DFT results

extra O atom at an interstitial site near the amorphous HfO2/amorphous In3GaZn2O8 interface, site 1.4 Å deep on the a-HfO2 side of interface 2, coordination 2 Hf + 1 O for q = 0, 2 Hf + 1 Zn for q = -2 by r²SCAN (remark: one site in one model; the defect moves or rebonds away from this site; not converged with the cell's size; the same calculation in HSE06 missed its lab check) → defect level (0/-2) above E_V of a-In3GaZn2O8 0.93 eV